Relaxed structures from a DFT study of Y on Ga's site at the threading edge (a-type) dislocation in GaN (P63mc)

They can include metastable forms and reference structures, such as a clean host or a free molecule. Learned potentials proposed many of the starting structures, and made any amorphous part.

The defect in the dipole's cell (Ga339N340Y), relaxed in r2SCAN:
680
Lattice="27.1075 0 -0.0001 1.6682 27.6389 -0.0003 0 0 10.3674" pbc="T T T"
Ga 19.44 0.193 0.003
Ga 22.797 0.189 0
Ga 16.034 0.362 0.003
Ga 26.205 0.354 0.002
Ga 2.507 0.539 0.002
Ga 12.646 0.546 0.002
Ga 5.904 0.699 0.001
Ga 9.263 0.705 0.001
Ga 21.127 2.898 -0.001
Ga 17.81 2.957 -0.001
Ga 0.714 3.089 -0.001
Ga 4.131 3.287 0
Ga 7.592 3.47 0.001
Ga 19.643 11.185 -0.001
Ga 16.609 11.333 -0.001
Ga 18.175 14.071 0
Ga 19.723 16.761 0.002
Ga 16.773 17.056 0.001
Ga 13.774 17.253 0.002
Ga 10.727 17.381 0.001
Ga 24.081 19.541 0.003
Ga 18.448 19.789 0.017
Ga 15.42 19.983 0.006
Ga 12.331 20.115 0.003
Ga 6.065 20.154 -0.001
Ga 9.204 20.175 0.001
Ga 24.916 22.477 0.006
Ga 17.318 22.646 0.007
Ga 28.195 22.69 0.004
Ga 14.082 22.807 0.002
Ga 7.606 22.911 -0.001
Ga 10.844 22.899 0.001
Ga 22.799 25.043 0.012
Ga 19.27 25.262 0.004
Ga 26.267 25.253 0.003
Ga 2.564 25.442 0.001
Ga 15.895 25.424 0.002
Ga 5.923 25.588 0
Ga 9.241 25.638 0.001
Ga 12.552 25.578 0.001
Ga 21.314 19.24 0.104
Ga 20.42 22.574 0.085
N 21.16 8.383 1.947
N 24.296 8.405 1.946
N 18.034 8.451 1.948
N 27.409 8.524 1.945
N 14.947 8.603 1.946
N 3.339 8.744 1.938
N 11.934 8.82 1.935
N 6.165 9.153 1.892
N 9.121 9.204 1.885
N 19.647 11.199 1.94
N 22.71 11.162 1.938
N 25.765 11.25 1.937
N 16.619 11.356 1.942
N 1.661 11.466 1.936
N 13.629 11.565 1.938
N 4.592 11.782 1.923
N 10.695 11.841 1.922
N 7.637 11.932 1.917
N 21.188 13.934 1.928
N 24.222 13.963 1.926
N 18.192 14.104 1.938
N 27.207 14.189 1.932
N 15.212 14.325 1.94
N 3.064 14.469 1.932
N 12.234 14.542 1.935
N 6.102 14.635 1.931
N 9.185 14.657 1.932
N 22.705 16.633 1.903
N 19.747 16.829 1.93
N 25.669 16.89 1.927
N 16.787 17.084 1.942
N 1.522 17.182 1.933
N 13.787 17.274 1.942
N 4.56 17.353 1.937
N 7.645 17.423 1.939
N 10.735 17.395 1.941
N 24.086 19.53 1.896
N 21.344 19.552 1.919
N 18.446 19.824 1.945
N 27 19.89 1.93
N 15.42 19.999 1.947
N 2.951 20.059 1.939
N 12.333 20.122 1.947
N 6.067 20.156 1.944
N 9.206 20.177 1.946
N 20.634 22.44 1.946
N 24.932 22.496 1.931
N 19.438 0.158 1.972
N 22.787 0.156 1.97
N 16.039 0.325 1.967
N 26.205 0.324 1.965
N 2.506 0.506 1.965
N 12.649 0.514 1.967
N 5.904 0.676 1.97
N 9.264 0.684 1.971
N 17.811 2.931 1.964
N 21.124 2.877 1.962
N 24.443 2.915 1.963
N 0.714 3.059 1.963
N 14.449 3.086 1.964
N 4.131 3.253 1.968
N 11.046 3.285 1.968
N 7.592 3.46 1.982
N 19.514 5.632 1.957
N 22.766 5.617 1.957
N 16.25 5.725 1.959
N 26.04 5.683 1.958
N 2.261 5.839 1.962
N 12.936 5.896 1.962
N 5.678 6.111 1.974
N 9.525 6.171 1.972
N 17.347 22.628 1.961
N 28.197 22.675 1.956
N 4.359 22.827 1.953
N 14.085 22.796 1.958
N 7.607 22.9 1.954
N 10.845 22.89 1.956
N 22.77 24.982 1.986
N 19.281 25.212 1.969
N 26.281 25.239 1.967
N 2.568 25.414 1.96
N 15.899 25.394 1.964
N 5.924 25.566 1.961
N 9.242 25.62 1.963
N 12.555 25.558 1.963
Y 22.883 21.416 2.384
Ga 19.46 2.018 2.593
Ga 22.786 2.013 2.592
Ga 16.095 2.167 2.594
Ga 26.163 2.158 2.594
Ga 2.46 2.341 2.596
Ga 12.706 2.357 2.595
Ga 5.89 2.531 2.599
Ga 9.29 2.543 2.599
Ga 21.136 4.722 2.592
Ga 17.861 4.777 2.591
Ga 24.416 4.758 2.591
Ga 0.632 4.891 2.593
Ga 14.55 4.923 2.591
Ga 4.022 5.085 2.599
Ga 11.166 5.124 2.595
Ga 7.578 5.322 2.635
Ga 19.577 7.473 2.593
Ga 22.736 7.457 2.592
Ga 25.893 7.521 2.592
Ga 16.438 7.564 2.593
Ga 1.908 7.661 2.594
Ga 13.345 7.718 2.593
Ga 4.936 7.874 2.595
Ga 10.346 7.926 2.592
Ga 21.17 10.217 2.592
Ga 24.264 10.239 2.591
Ga 18.088 10.288 2.593
Ga 15.054 10.445 2.592
Ga 27.332 10.36 2.591
Ga 3.232 10.583 2.588
Ga 12.063 10.658 2.587
Ga 6.15 10.947 2.588
Ga 9.147 10.987 2.586
Ga 19.649 13.023 2.591
Ga 22.715 12.984 2.587
Ga 25.775 13.077 2.587
Ga 16.637 13.194 2.59
Ga 1.663 13.305 2.586
Ga 13.654 13.407 2.588
Ga 4.624 13.595 2.588
Ga 10.68 13.648 2.59
Ga 7.648 13.729 2.589
Ga 21.184 15.738 2.587
Ga 24.255 15.773 2.579
Ga 18.195 15.936 2.588
Ga 27.228 16.024 2.584
Ga 15.226 16.167 2.59
Ga 3.085 16.298 2.587
Ga 12.228 16.367 2.592
Ga 6.117 16.452 2.59
Ga 9.182 16.474 2.591
Ga 22.733 18.412 2.565
Ga 19.822 18.661 2.585
Ga 25.621 18.73 2.577
Ga 16.873 18.925 2.595
Ga 1.466 19.02 2.584
Ga 13.839 19.107 2.593
Ga 4.53 19.182 2.588
Ga 7.639 19.249 2.59
Ga 10.753 19.222 2.591
Ga 18.936 21.617 2.575
Ga 26.591 21.695 2.576
Ga 15.661 21.822 2.587
Ga 2.761 21.881 2.583
Ga 5.999 21.985 2.587
Ga 9.221 22.008 2.589
Ga 12.436 21.952 2.589
Ga 20.935 24.253 2.589
Ga 24.646 24.271 2.596
Ga 17.531 24.457 2.591
Ga 28.028 24.495 2.586
Ga 14.184 24.63 2.591
Ga 4.28 24.656 2.588
Ga 7.593 24.735 2.59
Ga 10.882 24.726 2.591
Ga 22.781 26.883 2.594
Ga 19.365 27.051 2.593
Ga 26.207 27.062 2.596
Ga 2.509 27.243 2.593
Ga 15.968 27.232 2.593
Ga 5.903 27.405 2.593
Ga 12.59 27.403 2.593
Ga 9.251 27.465 2.593
Ga 7.657 8.445 2.717
N 21.137 4.735 4.55
N 17.864 4.792 4.55
N 24.415 4.776 4.549
N 19.579 7.472 4.54
N 22.735 7.459 4.539
N 25.887 7.521 4.537
N 16.447 7.559 4.538
N 1.893 7.654 4.533
N 13.368 7.703 4.532
N 4.907 7.851 4.524
N 10.386 7.897 4.519
N 7.665 8.151 4.512
N 21.168 10.208 4.533
N 24.268 10.23 4.532
N 18.084 10.275 4.534
N 27.34 10.345 4.531
N 15.049 10.425 4.533
N 3.244 10.563 4.527
N 12.057 10.637 4.527
N 6.168 10.902 4.506
N 9.136 10.946 4.502
N 19.64 13.008 4.528
N 22.718 12.972 4.525
N 25.788 13.061 4.524
N 16.622 13.171 4.531
N 1.68 13.285 4.527
N 13.639 13.384 4.531
N 4.643 13.569 4.521
N 10.668 13.625 4.521
N 7.651 13.707 4.517
N 21.179 15.722 4.516
N 24.261 15.756 4.509
N 18.175 15.907 4.524
N 27.235 16.009 4.523
N 15.215 16.145 4.534
N 3.099 16.276 4.526
N 12.217 16.348 4.532
N 6.124 16.437 4.527
N 9.179 16.459 4.529
N 22.713 18.4 4.48
N 19.785 18.612 4.506
N 25.605 18.716 4.513
N 16.873 18.905 4.537
N 1.466 19 4.528
N 13.839 19.093 4.539
N 4.531 19.172 4.534
N 7.64 19.243 4.536
N 10.753 19.214 4.538
N 18.934 21.61 4.543
N 26.593 21.698 4.549
N 2.756 21.888 4.544
N 5.998 21.992 4.545
N 9.223 22.013 4.546
N 12.442 21.955 4.548
N 19.457 2.04 4.557
N 22.789 2.038 4.557
N 16.096 2.19 4.556
N 26.163 2.186 4.555
N 2.461 2.374 4.559
N 12.707 2.384 4.559
N 5.893 2.555 4.568
N 9.29 2.564 4.568
N 0.627 4.914 4.551
N 14.558 4.941 4.551
N 4.019 5.113 4.56
N 11.173 5.147 4.559
N 7.587 5.332 4.593
N 23.335 21.323 4.568
N 15.67 21.821 4.55
N 20.975 24.251 4.558
N 24.583 24.31 4.57
N 17.544 24.477 4.56
N 28.017 24.528 4.552
N 14.189 24.647 4.555
N 4.278 24.679 4.552
N 10.884 24.741 4.553
N 7.594 24.753 4.552
N 22.776 26.915 4.567
N 19.37 27.071 4.559
N 26.201 27.087 4.561
N 2.509 27.277 4.556
N 15.97 27.259 4.558
N 5.906 27.433 4.558
N 12.591 27.425 4.559
N 9.253 27.487 4.559
Ga 24.032 19.632 5.134
Ga 19.439 0.191 5.186
Ga 22.796 0.188 5.185
Ga 16.037 0.356 5.188
Ga 26.203 0.351 5.186
Ga 2.506 0.538 5.185
Ga 12.646 0.545 5.186
Ga 5.904 0.698 5.185
Ga 9.263 0.704 5.185
Ga 21.126 2.897 5.183
Ga 24.447 2.941 5.182
Ga 17.81 2.956 5.183
Ga 0.713 3.088 5.183
Ga 14.449 3.113 5.182
Ga 4.131 3.287 5.183
Ga 11.045 3.318 5.182
Ga 7.591 3.47 5.184
Ga 19.516 5.641 5.18
Ga 22.767 5.628 5.18
Ga 16.255 5.734 5.178
Ga 26.037 5.697 5.179
Ga 2.254 5.853 5.175
Ga 12.943 5.905 5.172
Ga 5.678 6.135 5.172
Ga 9.518 6.203 5.167
Ga 18.036 8.443 5.182
Ga 21.161 8.379 5.182
Ga 24.296 8.402 5.181
Ga 27.407 8.515 5.182
Ga 14.952 8.586 5.182
Ga 3.333 8.726 5.181
Ga 11.945 8.797 5.179
Ga 6.202 9.097 5.163
Ga 9.096 9.149 5.157
Ga 19.643 11.186 5.183
Ga 22.714 11.152 5.182
Ga 25.775 11.239 5.181
Ga 16.61 11.334 5.182
Ga 1.672 11.449 5.179
Ga 13.62 11.541 5.18
Ga 4.615 11.754 5.175
Ga 10.678 11.812 5.175
Ga 7.64 11.908 5.174
Ga 21.188 13.919 5.182
Ga 24.234 13.954 5.179
Ga 18.178 14.077 5.182
Ga 27.221 14.179 5.176
Ga 15.197 14.299 5.182
Ga 3.082 14.448 5.178
Ga 12.218 14.519 5.182
Ga 6.111 14.619 5.179
Ga 9.179 14.641 5.18
Ga 22.719 16.63 5.178
Ga 19.732 16.78 5.184
Ga 25.665 16.899 5.167
Ga 16.776 17.058 5.186
Ga 1.528 17.165 5.177
Ga 4.564 17.341 5.181
Ga 13.776 17.254 5.185
Ga 7.644 17.413 5.182
Ga 10.727 17.382 5.184
Ga 18.457 19.794 5.198
Ga 26.972 19.876 5.17
Ga 15.424 19.984 5.19
Ga 2.937 20.053 5.18
Ga 12.332 20.115 5.186
Ga 6.062 20.154 5.183
Ga 9.203 20.175 5.184
Ga 24.789 22.434 5.156
Ga 17.342 22.642 5.195
Ga 28.167 22.687 5.167
Ga 4.348 22.839 5.179
Ga 14.087 22.805 5.185
Ga 7.604 22.911 5.182
Ga 10.845 22.898 5.184
Ga 22.793 25.04 5.195
Ga 19.281 25.243 5.203
Ga 26.259 25.24 5.188
Ga 2.56 25.439 5.183
Ga 15.898 25.421 5.188
Ga 5.922 25.587 5.183
Ga 9.241 25.637 5.184
Ga 12.553 25.578 5.185
Ga 21.325 19.305 5.326
Ga 20.503 22.529 5.316
N 26.2 0.317 7.149
N 2.505 0.505 7.148
N 17.81 2.934 7.148
N 21.125 2.878 7.146
N 24.443 2.915 7.147
N 0.713 3.057 7.147
N 14.447 3.088 7.147
N 19.514 5.633 7.141
N 22.766 5.617 7.14
N 16.25 5.725 7.143
N 26.04 5.683 7.142
N 2.26 5.839 7.146
N 12.936 5.896 7.145
N 21.161 8.383 7.131
N 24.296 8.406 7.13
N 18.035 8.452 7.131
N 27.409 8.524 7.128
N 14.946 8.602 7.129
N 3.339 8.744 7.122
N 11.934 8.819 7.118
N 6.165 9.152 7.076
N 9.12 9.204 7.069
N 19.647 11.201 7.124
N 22.71 11.164 7.121
N 25.765 11.252 7.12
N 16.618 11.353 7.125
N 1.66 11.467 7.12
N 13.628 11.564 7.122
N 4.591 11.781 7.106
N 10.694 11.84 7.105
N 7.637 11.932 7.101
N 21.19 13.939 7.113
N 24.221 13.969 7.11
N 18.188 14.098 7.12
N 27.206 14.192 7.115
N 15.21 14.323 7.124
N 3.063 14.468 7.116
N 12.233 14.541 7.119
N 6.102 14.635 7.114
N 9.184 14.657 7.115
N 22.711 16.657 7.093
N 19.733 16.814 7.112
N 25.664 16.894 7.101
N 16.781 17.081 7.127
N 1.521 17.181 7.117
N 13.783 17.273 7.126
N 4.559 17.353 7.12
N 7.644 17.423 7.123
N 10.733 17.394 7.124
N 21.306 19.54 7.132
N 24.091 19.562 7.083
N 18.425 19.823 7.127
N 27.005 19.885 7.11
N 15.41 19.999 7.13
N 2.952 20.06 7.122
N 12.328 20.122 7.131
N 6.067 20.157 7.127
N 9.204 20.178 7.13
N 24.907 22.466 7.143
N 17.326 22.627 7.146
N 28.209 22.686 7.125
N 4.361 22.829 7.134
N 14.077 22.797 7.14
N 7.607 22.901 7.137
N 10.843 22.89 7.139
N 2.566 25.414 7.144
N 15.898 25.396 7.149
N 5.924 25.566 7.145
N 9.242 25.62 7.146
N 12.554 25.559 7.147
N 19.436 0.165 7.155
N 22.786 0.157 7.154
N 16.036 0.331 7.15
N 12.648 0.515 7.15
N 5.904 0.677 7.154
N 9.264 0.684 7.154
N 4.13 3.253 7.152
N 11.045 3.286 7.152
N 7.591 3.46 7.165
N 5.677 6.111 7.158
N 9.525 6.171 7.155
N 20.542 22.472 7.152
N 22.768 25.001 7.169
N 19.281 25.224 7.161
N 26.263 25.213 7.152
Ga 22.693 18.454 7.741
Ga 18.93 21.617 7.75
Ga 19.459 2.021 7.776
Ga 22.787 2.013 7.776
Ga 16.093 2.169 7.776
Ga 26.161 2.153 7.777
Ga 2.459 2.34 7.78
Ga 12.706 2.357 7.779
Ga 5.89 2.531 7.783
Ga 9.29 2.543 7.782
Ga 21.137 4.723 7.775
Ga 17.861 4.779 7.775
Ga 24.416 4.758 7.775
Ga 0.631 4.89 7.776
Ga 14.549 4.925 7.775
Ga 4.022 5.085 7.782
Ga 11.166 5.125 7.779
Ga 7.578 5.322 7.819
Ga 19.577 7.474 7.776
Ga 22.737 7.458 7.776
Ga 25.893 7.521 7.776
Ga 16.438 7.565 7.776
Ga 1.908 7.661 7.778
Ga 13.344 7.718 7.777
Ga 4.936 7.874 7.779
Ga 10.345 7.926 7.775
Ga 21.17 10.217 7.775
Ga 24.264 10.24 7.774
Ga 18.089 10.289 7.776
Ga 15.053 10.444 7.775
Ga 27.332 10.361 7.774
Ga 3.232 10.583 7.772
Ga 12.062 10.657 7.771
Ga 6.149 10.947 7.772
Ga 9.146 10.987 7.77
Ga 19.65 13.026 7.773
Ga 22.715 12.986 7.77
Ga 25.773 13.079 7.77
Ga 16.634 13.191 7.774
Ga 1.661 13.306 7.769
Ga 13.652 13.406 7.772
Ga 4.624 13.595 7.772
Ga 10.679 13.648 7.773
Ga 7.647 13.729 7.773
Ga 21.186 15.749 7.764
Ga 24.249 15.78 7.763
Ga 18.187 15.927 7.77
Ga 27.225 16.024 7.765
Ga 15.222 16.165 7.774
Ga 3.085 16.296 7.771
Ga 12.225 16.366 7.775
Ga 6.116 16.452 7.773
Ga 9.181 16.473 7.775
Ga 19.801 18.65 7.759
Ga 25.641 18.708 7.756
Ga 16.862 18.924 7.776
Ga 1.475 19.016 7.769
Ga 13.833 19.106 7.776
Ga 4.532 19.181 7.772
Ga 7.639 19.249 7.774
Ga 10.751 19.222 7.775
Ga 26.67 21.691 7.758
Ga 15.653 21.823 7.766
Ga 2.773 21.882 7.766
Ga 6.001 21.985 7.77
Ga 9.22 22.008 7.772
Ga 12.432 21.952 7.772
Ga 20.957 24.213 7.771
Ga 24.594 24.278 7.779
Ga 17.539 24.456 7.766
Ga 28.026 24.5 7.772
Ga 14.184 24.63 7.773
Ga 4.28 24.657 7.772
Ga 7.593 24.736 7.774
Ga 10.881 24.727 7.774
Ga 22.775 26.889 7.775
Ga 19.364 27.054 7.773
Ga 26.201 27.05 7.775
Ga 2.508 27.243 7.776
Ga 15.968 27.233 7.776
Ga 5.903 27.406 7.776
Ga 12.59 27.403 7.776
Ga 9.251 27.466 7.777
Ga 7.657 8.444 7.901
Ga 23.677 21.213 7.909
N 19.457 2.041 9.742
N 22.789 2.039 9.741
N 16.095 2.194 9.739
N 26.163 2.188 9.738
N 2.461 2.375 9.742
N 12.707 2.385 9.743
N 21.137 4.736 9.733
N 17.864 4.792 9.734
N 24.415 4.777 9.733
N 0.627 4.914 9.734
N 14.557 4.942 9.734
N 4.019 5.113 9.744
N 11.172 5.148 9.743
N 19.579 7.472 9.723
N 22.735 7.459 9.723
N 25.887 7.52 9.721
N 16.447 7.559 9.721
N 1.893 7.653 9.716
N 13.368 7.703 9.715
N 4.908 7.85 9.708
N 10.386 7.897 9.703
N 7.665 8.15 9.695
N 21.169 10.208 9.717
N 24.268 10.229 9.716
N 18.083 10.274 9.718
N 27.341 10.344 9.714
N 15.048 10.424 9.717
N 3.245 10.562 9.711
N 12.057 10.637 9.71
N 6.169 10.901 9.69
N 9.136 10.946 9.686
N 19.639 13.007 9.711
N 22.718 12.97 9.708
N 25.791 13.057 9.707
N 16.62 13.168 9.715
N 1.684 13.281 9.71
N 13.638 13.384 9.715
N 4.645 13.568 9.704
N 10.668 13.625 9.705
N 7.652 13.707 9.7
N 21.178 15.719 9.696
N 24.27 15.751 9.693
N 18.168 15.899 9.709
N 27.245 16 9.704
N 15.212 16.144 9.718
N 3.104 16.274 9.71
N 12.216 16.348 9.715
N 6.126 16.436 9.711
N 9.18 16.459 9.712
N 22.73 18.389 9.653
N 19.761 18.592 9.692
N 25.644 18.691 9.683
N 16.867 18.904 9.722
N 1.48 18.997 9.711
N 13.836 19.092 9.723
N 4.537 19.171 9.717
N 7.642 19.242 9.72
N 10.752 19.213 9.722
N 18.904 21.608 9.734
N 26.648 21.692 9.716
N 15.659 21.821 9.734
N 2.77 21.888 9.726
N 6.003 21.992 9.728
N 9.223 22.013 9.73
N 12.439 21.955 9.732
N 20.966 24.268 9.748
N 24.59 24.321 9.743
N 17.539 24.478 9.742
N 28.022 24.527 9.738
N 14.187 24.647 9.739
N 4.281 24.68 9.735
N 10.884 24.741 9.737
N 7.595 24.753 9.736
N 19.367 27.084 9.743
N 26.204 27.093 9.74
N 2.511 27.279 9.739
N 15.969 27.261 9.742
N 5.907 27.434 9.742
N 12.59 27.426 9.743
N 9.253 27.487 9.743
N 5.893 2.555 9.752
N 9.29 2.564 9.752
N 7.587 5.332 9.777
N 23.473 21.298 9.784
N 22.776 26.915 9.752
Ga 6.202 9.096 10.346
Ga 9.096 9.149 10.341
Ga 24.447 2.941 10.366
Ga 14.448 3.115 10.366
Ga 11.045 3.318 10.365
Ga 19.517 5.641 10.364
Ga 22.767 5.628 10.364
Ga 16.254 5.734 10.361
Ga 26.038 5.697 10.362
Ga 2.254 5.853 10.359
Ga 12.943 5.906 10.356
Ga 5.678 6.135 10.355
Ga 9.518 6.203 10.351
Ga 18.036 8.443 10.366
Ga 21.161 8.379 10.366
Ga 24.296 8.402 10.365
Ga 27.407 8.514 10.365
Ga 14.952 8.586 10.366
Ga 3.334 8.725 10.365
Ga 11.945 8.797 10.363
Ga 22.714 11.151 10.366
Ga 25.776 11.237 10.365
Ga 1.673 11.447 10.362
Ga 13.62 11.541 10.363
Ga 4.615 11.753 10.359
Ga 10.678 11.812 10.359
Ga 7.64 11.908 10.357
Ga 21.187 13.915 10.365
Ga 24.237 13.948 10.363
Ga 27.226 14.172 10.361
Ga 15.196 14.298 10.365
Ga 3.084 14.446 10.362
Ga 12.217 14.519 10.365
Ga 6.112 14.619 10.363
Ga 9.179 14.641 10.364
Ga 22.725 16.613 10.355
Ga 25.68 16.881 10.364
Ga 1.534 17.161 10.362
Ga 4.567 17.34 10.365
Ga 7.645 17.413 10.366
Ga 26.992 19.869 10.364
Ga 2.946 20.052 10.366
Ga 4.356 22.84 10.366
